DFT results

Task: estimate the PBE result for Al3AsSb2 [Imm2, orthorhombic].
Answer: calculated maximum gap around the Fermi energy 1.014 eV and calculated ε(lowest unoccupied) − ε(highest occupied) 1.014 eV